Calculated properties

SevenNet-l3i5 (machine-learned potential) gives a neutral gallium antisite on the phosphorus site (Ga_P) (site 3 of 3) in Ga₆P₅Sb [Cm, No. 8] (36-atom cell, from the pure elements) a formation energy of 0.9 eV.
MACE-MPA-0 (machine-learned potential) gives a neutral Sb interstitial in Ca3SbBr3 [Pm-3m] (28-atom cell, from the pure elements) a formation energy of 2.2 eV.
BEEF-vdW predicts that a neutral vacancy on the niobium sublattice (V_Nb) (site 2 of 4) in TaNb₇N₅ [Amm2, No. 38] (26-atom cell, from the pure elements) (remark: doubtful: it includes the strain energy of another functional's geometry) has a formation energy of 1.8 eV.
PET-MAD-S 1.6 (machine-learned potential) gives a neutral vacancy on the aluminum sublattice (V_Al) in Hf₂AlSi₂ [Immm, No. 71] (30-atom cell, from the pure elements) a formation energy of 0.7 eV.
r²SCAN+rVV10 predicts that a neutral vacancy on the molybdenum sublattice (V_Mo) in MoMnCo₂ [P4/mmm, No. 123] (32-atom cell, from the pure elements) (remark: doubtful: it includes the strain energy of another functional's geometry) has a formation energy of 3.1 eV.
DFT (PBEsol) predicts that a neutral vacancy on the aluminum sublattice (V_Al) (site 1 of 2) in GaAlSb₂ [C222, No. 21] (24-atom cell, from the pure elements) has a formation energy of 2.2 eV.
DFT-LDA gives a neutral magnesium interstitial (Mgᵢ) in SrMgPd₅P₂ [P4/mmm, No. 123] (36-atom cell, from the pure elements) (remark: doubtful: it includes the strain energy of another functional's geometry) a formation energy of 1.8 eV.
r2SCAN meta-GGA gives a neutral Ga vacancy in Rh2AgGa2 [P4/mbm] (30-atom cell, from the pure elements) a formation energy of 2.6 eV.
SevenNet-0 (machine-learned potential) gives a neutral Co vacancy (6-fold site) in Hf4Co7Ge3Si3 [R3m] (34-atom cell, from the pure elements) a formation energy of 1.2 eV.
r2SCAN meta-GGA gives a neutral vacancy on the sulfur sublattice (V_S) (site 2 of 3) in La₃CrAlS₇ [P6₃, No. 173] (24-atom cell, from the pure elements) a formation energy of 3.7 eV.
HSE06 hybrid DFT predicts that a neutral boron interstitial defect (Bᵢ) in PtAgBi₂O₆ [R3, No. 146] (30-atom cell, from the pure elements) (remark: doubtful: it includes the strain energy of another functional's geometry) has a formation energy of -5.5 eV.
rVV10 gives a neutral S vacancy (next to 1 Sb) in HSbS2 [P-1] (32-atom cell, from the pure elements) a formation energy of 1.3 eV.
r²SCAN+D3(BJ) predicts that a neutral vacancy on the sulfur sublattice (V_S) (next to 2 Ti and 1 W) in Ti₂WMoS₈ [Pmm2, No. 25] (24-atom cell, from the pure elements) has a formation energy of 2.1 eV.
MS-PBEl gives a neutral vacancy on the hydrogen sublattice (V_H) in K₂NaRhH₆ [P3̄m1, No. 164] (30-atom cell, from the pure elements) (remark: doubtful: it includes the strain energy of another functional's geometry) a formation energy of 1.4 eV.
r2SCAN meta-GGA gives a neutral vacancy on the nickel sublattice (V_Ni) (site 1 of 2) in RhCo₂Ni₃Al₆ [P4/mmm, No. 123] (48-atom cell, from the pure elements) a formation energy of 1.3 eV.
r2SCAN meta-GGA predicts that a neutral vacancy on the arsenic sublattice (V_As) (4-fold site) in Sr₂Pd₄GeAs₃ [P4̄m2, No. 115] (30-atom cell, from the pure elements) has a formation energy of 1.3 eV.
DFT (PBEsol) gives a neutral indium interstitial (Inᵢ) in Ba₃In₄Ge₂ [C2/m, No. 12] (27-atom cell, from the pure elements) a formation energy of 1.0 eV.
HSE06 hybrid DFT predicts that a neutral oxygen interstitial defect (Oᵢ) in CaIrCoSi₂ [I4̄m2, No. 119] (25-atom cell, from the pure elements) (remark: doubtful: it includes the strain energy of another functional's geometry) has a formation energy of -1.5 eV.
r2SCAN meta-GGA gives a neutral In interstitial in RbLi2InCl6 [R-3] (30-atom cell, from the pure elements) a formation energy of 1.4 eV.
HSE06 hybrid DFT gives a neutral oxygen interstitial (Oᵢ) in Sr₂CoZnO₂Se₂ [Cm, No. 8] (32-atom cell, from the pure elements) (remark: doubtful: it includes the strain energy of another functional's geometry) a formation energy of -0.2 eV.
PBEsol+D3 gives a neutral rubidium interstitial (Rbᵢ) in RbNaAgSb [P2₁/m, No. 11] (32-atom cell, from the pure elements) (remark: doubtful: it includes the strain energy of another functional's geometry) a formation energy of 0.6 eV.
MACE-MPA-0 (machine-learned potential) gives a neutral N vacancy (site 3 of 3) in Sc5AlN6 [P-3m1] (48-atom cell, from the pure elements) a formation energy of 3.4 eV.
MACE-MPA-0 (machine-learned potential) gives a neutral Sc-on-Bi antisite in Ba4ScBi3O12 [Im-3m] (40-atom cell, from the pure elements) a formation energy of -5.8 eV.
r2SCAN meta-GGA predicts that a neutral Sn-on-Ge antisite in Ru2GeSn [P4/mmm] (32-atom cell, from the pure elements) has a formation energy of 0.5 eV.